crystal; system; functional; remark; result
bare cubic TaN(100), distorted; reaction Hf(NEtMe)4 → Hf(NEtMe)3* + NEtMe* (Hf(NEtMe)4 = tetrakis(ethylmethylamido)hafnium), 1.54 nm² cell; r2SCAN+rVV10; "this method missed its lab check on barriers; a structure isn't fully relaxed; an approximate top, which may be no true saddle; the ideal slab's distortion is peculiar to this cell"; "barrier height measured from the adsorbed state 0.41 eV; ΔE‡ relative to the separated reactants -3.46 eV"
amorphous SiO2 with 4.1 OH per nm², carrying the product of O-H* + Ru(acac)2(CO)2 → O-Ru(acac)(CO)2* + Hacac; reaction Ru(acac)(CO)2* + H2 → RuH(CO)2* + Hacac, 1.45 nm² cell, gas at 10 Pa; transition-state theory on rev-vdW-DF2//r2SCAN+rVV10; "not checked against measurements; one patch of a glass that a learned potential made; the precursor's own reaction is doubtful; the slab has a lower form"; "log10(r_net / s⁻¹) per site at 150 °C, competing reactions neglected -0.8; log10(r_net / s⁻¹) per site at 250 °C, competing reactions neglected 0.0; log10(r_net / s⁻¹) per site at 350 °C, competing reactions neglected 0.3; log10(r_net / s⁻¹) per site at 450 °C, competing reactions neglected 0.5"
clean (111) surface of copper; "reaction Ru(EtCp)(dmpd) → C14H19Ru* + H* (by C-H scission; Ru(EtCp)(dmpd) = (2,4-dimethylpentadienyl)(ethylcyclopentadienyl)ruthenium) at a full inhibitor layer of acetylacetone (enol) (bound by Hacac → C5H7O2* + ½ H2; 2.7 per nm²), less one molecule per cell,, 1.48 nm² cell, gas at 10 Pa"; transition-state theory on rev-vdW-DF2//r2SCAN+rVV10; "not checked against measurements; assumes that the H is carried off; the inhibitors move aside, over an unknown barrier; with estimated vibrations"; "log10(r_net / s⁻¹) per site at 150 °C, competing reactions neglected -8.6; log10(r_net / s⁻¹) per site at 250 °C, competing reactions neglected -7.2; log10(r_net / s⁻¹) per site at 350 °C, competing reactions neglected -6.1"
OH-terminated amorphous Al2O3 (7.2 OH nm⁻²); "reaction O-H* + ZnEt2 → O-ZnEt* + C2H6 (ZnEt2 = diethylzinc) at a full inhibitor layer of aniline (bound by aniline + OH* → C6H6N* + H2O; 4.5 per nm²), less one molecule per cell,, 1.11 nm² cell, gas at 10 Pa"; transition-state theory on optB88-vdW//r2SCAN+rVV10; "not checked against measurements; crowded by its periodic images; one patch of a glass that a learned potential made; the slab has a lower form; with estimated vibrations"; "log10(r_net / s⁻¹) per site at 150 °C, competing reactions neglected -5.3; log10(r_net / s⁻¹) per site at 250 °C, competing reactions neglected -4.7; log10(r_net / s⁻¹) per site at 350 °C, competing reactions neglected -4.2"
clean TiN(100) surface; "reaction [C4H9S]* + CCTBA → [C4H9S]Co2(CO)5(C6H10)* + CO (CCTBA = dicobalt hexacarbonyl tert-butylacetylene) at a full inhibitor layer of butanethiol (bound by BuSH → C4H9S* + ½ H2; 5.6 per nm²), less one molecule per cell,, 1.78 nm² cell"; rev-vdW-DF2//r2SCAN+rVV10; "not checked against measurements; a structure isn't fully relaxed; from a constrained structure, not a true saddle; its electronic state is in doubt; the reference layer relaxed to a lower form"; barrier height measured from the adsorbed state 4.73 eV
clean (111) surface of platinum; reaction Ru(acac)2(CO)2 → Ru(acac)2(CO)* + CO* (Ru(acac)2(CO)2 = bis(acetylacetonato)dicarbonylruthenium), 1.67 nm² cell; RPBE//r2SCAN+rVV10; "not checked against measurements; its electronic state is in doubt"; E(adsorbed products) − E(separated reactants) 0.62 eV
clean (110) surface of tungsten; "H2O adsorbed on a full inhibitor layer of trimethoxy(phenyl)silane (bound by SiPh(OMe)3 → SiC9H13O3* + ½ H2; 1.3 per nm²), 1.48 nm² cell"; rev-vdW-DF2//r2SCAN+rVV10; "r2SCAN+rVV10 missed its lab check on layers' densities and losses; includes a rearrangement of the surface; some of the layer's molecules broke further as it was packed"; adsorption energy of the intact molecule, negative when bound -0.79 eV
amorphous HfO2 with 6.7 OH per nm²; "HfCl4 adsorbed on a full inhibitor layer of 1,2-ethanedithiol (bound by ethanedithiol + OH* → C2H5S2* + H2O; 3.3 per nm²), 1.19 nm² cell"; transition-state theory on optB88-vdW//r2SCAN+rVV10; "not checked against measurements; one patch of a glass that a learned potential made; with estimated vibrations"; "activation energy for molecular desorption from the Arrhenius equation at 250 °C 1.19 eV; lg(k_des/s⁻¹), molecular desorption, T = 150 °C 4.0; lg(k_des/s⁻¹), molecular desorption, T = 250 °C 6.8; lg(k_des/s⁻¹), molecular desorption, T = 350 °C 8.6"
clean (0001) surface of ruthenium; "reaction HfCp(NMe2)3 → C11H22HfN3* + H* (by C-H scission; HfCp(NMe2)3 = (cyclopentadienyl)tris(dimethylamido)hafnium) at a full inhibitor layer of butyltrihydroxysilane (bound by Si(nBu)(OH)3 → SiC4H11O3* + ½ H2; 5.1 per nm²), less one molecule per cell,, 1.57 nm² cell, gas at 10 Pa"; transition-state theory on r2SCAN+rVV10; "not checked against measurements; a higher saddle may lie on the way; a product has no bond to the surface, and might desorb; an unconfirmed saddle; assumes that the H is carried off; the reference layer relaxed to a lower form; with estimated vibrations"; "log10(r_net / s⁻¹) per site at 150 °C, competing reactions neglected -27.4; log10(r_net / s⁻¹) per site at 250 °C, competing reactions neglected -23.5; log10(r_net / s⁻¹) per site at 350 °C, competing reactions neglected -20.8"
dimerized Ge(100)-(2×1) surface saturated with one H atom per dimer atom; reaction Ge-H* + RuO4 → Ge-(RuO4·H)*, 1.28 nm² cell; optB88-vdW//r2SCAN+rVV10; "r2SCAN+rVV10 missed its lab check on barriers; a lower path may exist; the path was followed in a higher electronic state"; ΔE‡ relative to the separated reactants -0.50 eV
Cu2O(100) with 5.6 bridging OH per nm² (a model of copper's native oxide), carrying the product of MoCp2H2 → MoH(C5H5)2* + H*; reaction MoH(C5H5)2* + H2 → MoH2(C5H5)* + CpH, 1.43 nm² cell, gas at 10 Pa; transition-state theory on HSE06-D3(BJ)//r2SCAN+rVV10; not checked against measurements; "log10(r_net / s⁻¹) per site at 150 °C, competing reactions neglected -21.0; log10(r_net / s⁻¹) per site at 250 °C, competing reactions neglected -16.5; log10(r_net / s⁻¹) per site at 350 °C, competing reactions neglected -13.4; log10(r_net / s⁻¹) per site at 450 °C, competing reactions neglected -11.1"
Si0.5Ge0.5(100)(2×1) at 1 ML H coverage (one H on each dimer atom); reaction Ge-H* + B2H6 → Ge-B2H5* + H2, 1.22 nm² cell; optB88-vdW//r2SCAN+rVV10; "r2SCAN+rVV10 missed its lab check on barriers; one random arrangement of the alloy; other bonds change too"; "barrier height measured from the adsorbed state 1.31 eV; ΔE‡ relative to the separated reactants 1.04 eV"
(0001)-oriented hexagonal La2O3 with a hydroxyl-terminated surface carrying 10.0 OH sites per nm²; "reaction O-H* + Ru(EtCp)2 → O-Ru(EtCp)* + EtCpH (Ru(EtCp)2 = bis(ethylcyclopentadienyl)ruthenium) at a full inhibitor layer of aniline (bound by aniline + OH* → C6H6N* + H2O; 3.3 per nm²), less one molecule per cell,, 1.20 nm² cell, gas at 10 Pa"; transition-state theory on ωB97M-V//r2SCAN+rVV10; "not checked against measurements; the slab has a lower form; the surface has many forms, and lower ones may exist; with estimated vibrations"; "kB T² d ln k/dT for the reaction from the adsorbed state at 250 °C 3.07 eV; log10(k/s⁻¹) from the adsorbed state at 250 °C -16.8; log10 γ (γ = reaction probability per collision) at 250 °C -25.1"
OH-terminated amorphous InGaZnO4 (6.9 OH nm⁻²); reaction O-H* + Hf(OtBu)4 → O-Hf(OtBu)3* + tBuOH (Hf(OtBu)4 = tetrakis(tert-butoxo)hafnium), 2.33 nm² cell, gas at 10 Pa; transition-state theory on optB88-vdW//r2SCAN+rVV10; "r2SCAN+rVV10 missed its lab check on sticking probabilities; includes a rearrangement of the surface; one patch of a glass that a learned potential made; the adsorbed molecule has a nearly broken bond; the slab has a lower form"; "kB T² d ln k/dT for the reaction from the adsorbed state at 250 °C 0.10 eV; log10(k/s⁻¹) from the adsorbed state at 250 °C 10.8"
Co native oxide surface model: wurtzite CoO(0001), 5.7 OH/nm², all bridging; "MoCl5 adsorbed on a full inhibitor layer of 3-hexyne (bound by hexyne + H* → C6H11*; 2.8 per nm²), 1.40 nm² cell"; r2SCAN+rVV10; "not checked against measurements; the adsorbed precursor is ionized, so this holds only at about one per cell"; adsorption energy of the intact molecule, negative when bound -1.14 eV